1. cubic Pd-Al compound PdAl [P213]: DFT (r2SCAN) net spin moment 0.00 μ_B/atom
2. CoSn-type TlPt: DFT (r2SCAN) calculated bandgap 0.00 eV
3. La2BiI2 [R-3m]: r2SCAN+rVV10 net spin moment 0.00 μ_B/atom
4. Pa2O5 [R-3m]: DFT (PBE) E_f -3.57 eV atom⁻¹